GaRh3O6 (R3); r²SCAN; total magnetic moment per atom 0.00 μB/atom
SnGe25Si14 (P-4); r²SCAN; total magnetic moment per atom 0.00 μB/atom